{"formula": "RbLi2Re3O12", "sg": "R-3", "xc": "DFT (r2SCAN)", "calculated bandgap [eV]": 4.8}
{"formula": "ScMo2B6", "sg": "R-3m", "xc": "DFT (r2SCAN)", "energy relative to competing phases [meV per atom]": 28, "DOS at the Fermi level [per eV per atom]": 0.20}
{"formula": "LiCaN", "sg": "F-43m", "xc": "hybrid DFT (HSE06)", "calculated E_g^dir [eV]": 3.52}
{"formula": "Ca3SbN", "sg": "P63/mmc", "xc": "r2SCAN, without spin-orbit coupling, averaged at 300 K", "average effective mass of holes [m₀]": 0.32}
{"formula": "Ag2ZnTiS4", "sg": "I-4", "xc": "r2SCAN, of the electrons alone, at long wavelengths", "refractive index anisotropy (Δn)": 0.056, "refractive index n": 2.763}
{"formula": "SrTeO3", "sg": "Cc", "case": "no spin", "xc": "DFT (r2SCAN)", "mass per unit volume [g/cm3]": 5.12, "cohesive energy [eV atom⁻¹]": 4.55, "measured": "SrTeO3 (phase not stated): density 4.82 g/cm³"}
{"formula": "CsPd5TlTe2", "sg": "P4/mmm", "xc": "DFT-PBEsol", "room-temperature resistivity [micro-ohm cm]": 37}
{"formula": "TlTaSe2", "sg": "P-6m2", "xc": "DFT-PBEsol", "phonon-limited resistivity along the most conductive direction at room temperature [micro-ohm cm]": 102.79, "resistivity anisotropy ρ_max/ρ_min": 1.06, "phonon contribution to the electrical resistivity at 77 K (Ziman formula) [micro-ohm cm]": 24.37, "temperature coefficient of the phonon-limited resistivity at room temperature [% per K]": 0.34, "Drude scattering time τ at room temperature [fs]": 10.5, "PBEsol plasma energy [eV]": 2.08}
{"formula": "Na2CdSe2", "sg": "Cmc21", "xc": "r2SCAN+rVV10", "energy relative to competing phases [meV per atom]": 1}
{"formula": "Rb2BaSnF6", "sg": "R3", "xc": "DFT (r2SCAN)", "magnetic moment per atom [μ_B/atom]": 0.0}
{"formula": "CrP4", "sg": "C2/c", "xc": "DFT-PBEsol", "formation energy from the elements [eV atom⁻¹]": -0.4}
{"formula": "BaAu2P4", "sg": "Fddd", "case": "temperature: 300", "xc": "Boltzmann equation in PET-MAD, on a structure that the potential relaxed and DFT didn't", "off-diagonal fraction κ_OD/κ_L at room temperature (phonon Boltzmann transport, MLFF) [%]": 13, "Γ_4ph/Γ_total of heat-carrying modes (300 K, BTE, ML potential) [%]": 14, "MLIP-BTE mean free path Λ_50 at 50% thermal conductivity accumulation at room temperature [nm]": 6.2}
{"formula": "MgIn2", "sg": "I4/mmm", "case": "wavelength: 633, thickness: 10", "xc": "DFT-PBEsol", "mean absorption cross section per unit volume of a small sphere in water at wavelengths from 400 to 700 nm [μm² per μm³]": 3.6, "mean absorption cross section per unit volume of a small sphere in water at wavelengths from 700 to 1350 nm [μm² per μm³]": 1.0, "imaginary part of the interband dielectric function averaged over 800–2500 nm": 58.5}
{"formula": "BaBi2S4", "sg": "Pnma", "xc": "DFT (r2SCAN)", "formation energy from the elements [eV atom⁻¹]": -1.1}
{"formula": "GeS2", "sg": "P42/nmc", "xc": "DFT (r2SCAN)", "magnetic moment per atom [μ_B/atom]": 0.0}
{"formula": "Mn2ZnAs2", "sg": "P42/nmc", "xc": "hybrid DFT (HSE06)", "calculated E_g^dir [eV]": 1.50}
{"formula": "LuGaAl2", "sg": "P4/mmm", "xc": "DFT (r2SCAN)", "room-temperature resistivity [micro-ohm cm]": 9}
{"formula": "NaLiZnS2", "sg": "P3m1", "xc": "DFT (r2SCAN)", "high-frequency dielectric constant ε_∞ (r2SCAN)": 4.34}
{"formula": "Cs2LiSbS4", "sg": "I-42m", "xc": "G0W0 from r2SCAN", "smallest direct quasiparticle gap from G0W0 on top of r2SCAN [eV]": 4.28, "energy difference between the lowest direct and fundamental quasiparticle gaps (G₀W₀, r²SCAN starting point) [eV]": 0.00}
{"formula": "PdCd3", "sg": "I4/mmm", "xc": "DFT (r2SCAN)", "formation energy from the elements [eV atom⁻¹]": -0.3}
{"formula": "beta-V2O5", "xc": "DFT (r2SCAN)", "electronic contribution to the dielectric constant": 6.11, "measured": "V2O5 (Pmmn): electronic permittivity 4"}
{"formula": "NaCuTiS3", "sg": "Pnma", "xc": "r2SCAN with independent particles and HSE06's gap", "theoretical maximum solar cell efficiency for a film 50 nm thick [%]": 12.9}
{"formula": "CaMgZn2Si2", "sg": "P-6m2", "xc": "DFT (r2SCAN)", "formation energy from the elements [eV atom⁻¹]": -0.2}
{"formula": "MgThTe3", "sg": "Cmcm", "xc": "r2SCAN+rVV10", "magnetic moment per atom [μ_B/atom]": 0.0}